With r2SCAN meta-GGA, we obtain for hexagonal Au1 In2 Ir1 Mg4 (P-6m2, no. 187) an average volume per atom of 20.0 Å3/atom.
With DFT-LDA, we obtain for orthorhombic B4 Ta1 W2 (Immm, no. 71) (+1.12% shear strain between [100] and [010]) a N(E) within ~0.2 eV of EF of 0.298 states/eV per atom, an energy difference ΔE with respect to the unstrained lattice of 1.042 meV atom⁻¹ and a σ_shear of 3.118 GPa.
Calculations on K2TaAlO6 (Fm-3m) (-3% uniaxial strain along [001]) with HSE06 hybrid DFT yield an average volume per atom of 11.7 Å3/atom.
With HSE06 hybrid DFT, we obtain for monoclinic NiWO4 (-2% biaxial strain in the (010) plane) an onset energy of strong light absorption (abs. coeff. 10/μm) of 4.477 eV, a R at 589 nm of 16.61 %, a refractive index at 589 nm of 2.376, a k (589 nm) of 0.000, a refractive index at 193 nm of 2.313 and a k (193 nm) of 1.361.
Calculations on orthorhombic Co1 P1 S1 (Pca21, no. 29) with DFT-LDA (remark: doubtful) yield a mh* (harmonic average over directions) of 0.511 m₀.
With DFT (PBEsol), we obtain for trigonal La1 Nb1 O6 Zr1 (P-31c, no. 163) a compression modulus of 139 GPa.
With HSE06 hybrid DFT, we obtain for rhombohedral Ir2 Sc4 Zn1 (R-3m, no. 166) a computed bandgap energy of 0.00 eV.
Calculations on tetragonal Ba1 F1 P1 Ru1 (P4/nmm, no. 129) (-1% uniaxial strain along [100]) with DFT (PBEsol) yield a N(E) within ~0.2 eV of EF of 0.272 states/eV per atom, an energy difference ΔE with respect to the unstrained lattice of 0.704 meV atom⁻¹ and a stress along the uniaxial loading direction (positive for tension) of -1.200 GPa.